crystal & symmetry & method & result \\
\hline
Ni4InSb12 & Im-3 & r2SCAN & field gradient Vzz (Ni) -1.50 ×10²¹ V/m²; field gradient's asymmetry (Ni) 0.00; quadrupole coupling size (Ni) 5.89 MHz; highest NQR line (Ni) 2.94 MHz; field gradient Vzz (In) 0.00 ×10²¹ V/m²; field gradient Vzz (Sb) -10.3 ×10²¹ V/m² \\
V4AlC2As & P-6m2 & r2SCAN & field gradient Vzz (Al) -3.75 ×10²¹ V/m²; field gradient's asymmetry (Al) 0.00; quadrupole coupling size (Al) 13.3 MHz; highest NQR line (Al) 3.98 MHz; field gradient Vzz (C) 0.16 ×10²¹ V/m²; field gradient's asymmetry (C) 0.00 \\
Ca2Ir2P & C2/c, No. 15 & r2SCAN & field gradient Vzz (Ca) 5.11 ×10²¹ V/m²; field gradient's asymmetry (Ca) 0.74; quadrupole coupling size (Ca) 5.04 MHz; highest NQR line (Ca) 1.02 MHz; field gradient Vzz (P) -3.00 ×10²¹ V/m²; field gradient's asymmetry (P) 0.33 \\
Ra3Co(CN)3 & P63/m, No. 176 & r2SCAN & field gradient Vzz (C) -5.43 ×10²¹ V/m²; field gradient's asymmetry (C) 0.19; field gradient Vzz (N) -3.44 ×10²¹ V/m²; field gradient's asymmetry (N) 0.98; quadrupole coupling size (N) 1.70 MHz; highest NQR line (N) 1.69 MHz \\